C (Fd-3m), F on C's site, charge +2, spin 1/2, about C3v symmetry, nucleus: C with 4 C at 1.53 to 1.57 Å, 2.31 Å from the atom with the most spin, mean of 6 alike by PBEsol on HSE06 geometries → isotropic ¹³C hyperfine coupling constant 9.72 MHz, ¹³C anisotropic hyperfine parameter b (A∥ = a + 2b) 1.55 MHz, integrated spin magnetization in the atom's Voronoi volume 0.013 electrons
4H-SiC, tungsten interstitial, 4H polytype, charge +3, spin 1/2, about Cs symmetry, nucleus: C with 4 Si at 1.89 to 2.04 Å and 1 W at 2.17 Å, 2.17 Å from the atom with the most spin, mean of 2 alike by PBEsol on HSE06 geometries → isotropic ¹³C hyperfine coupling constant 0.58 MHz, ¹³C anisotropic hyperfine parameter b (A∥ = a + 2b) 5.06 MHz, integrated spin magnetization in the atom's Voronoi volume 0.055 electrons
GaAs, carbon interstitial, charge +1, spin 1/2, about C2v symmetry, nucleus: C with 1 Ga at 1.90 Å and 2 As at 1.92 Å, part of the defect and with the most spin by PBEsol on HSE06 geometries → isotropic ¹³C hyperfine coupling constant 68.5 MHz, ¹³C anisotropic hyperfine parameter b (A∥ = a + 2b) 50.0 MHz, integrated spin magnetization in the atom's Voronoi volume 0.569 electrons
ZnO, carbon replacing oxygen, charge -1, spin 1/2, about C1 symmetry, nucleus: C with 4 Zn at 1.95 to 1.97 Å, part of the defect and with the most spin by r2SCAN on HSE06 geometries (remark: in a test radical the isotropic part was over 25% off the all-electron value) → isotropic ¹³C hyperfine coupling constant 96.4 MHz, ¹³C anisotropic hyperfine parameter b (A∥ = a + 2b) 53.5 MHz
α-quartz SiO2 (P3_221, no. 154), carbon replacing oxygen next to magnesium replacing silicon, charge 0, spin 1, about C1 symmetry, nucleus: C with 1 O at 1.35 Å and 1 Si at 1.84 Å, part of the defect and with the most spin by PBEsol on HSE06 geometries (remark: the ground state is unsure) → isotropic ¹³C hyperfine coupling constant 159 MHz, ¹³C anisotropic hyperfine parameter b (A∥ = a + 2b) -36.6 MHz, integrated spin magnetization in the atom's Voronoi volume 1.497 electrons
β-Si3N4 (P6_3/m, no. 176), carbon replacing nitrogen, charge 0, spin 1/2, on the N site with 3 Si at a mean 1.73 Å, about C3h symmetry, nucleus: C with 3 Si at 1.81 Å, part of the defect and with the most spin by HSE06 → isotropic ¹³C hyperfine coupling constant 57.2 MHz, ¹³C anisotropic hyperfine parameter b (A∥ = a + 2b) 65.6 MHz, integrated spin magnetization in the atom's Voronoi volume 0.730 electrons, atomic s spin population ρ_s (PAW sphere) 0.021 electrons, integrated p spin density inside the atomic PAW sphere 0.366 electrons
m-ZrO2, carbon replacing oxygen, charge -1, spin 1/2, on the O site with 4 Zr at a mean 2.21 Å, about C1 symmetry, nucleus: C with 4 Zr at 2.17 to 2.28 Å, part of the defect and with the most spin by PBEsol on HSE06 geometries (remark: this charge is never the stable one) → isotropic ¹³C hyperfine coupling constant 29.8 MHz, ¹³C anisotropic hyperfine parameter b (A∥ = a + 2b) 52.8 MHz, integrated spin magnetization in the atom's Voronoi volume 0.637 electrons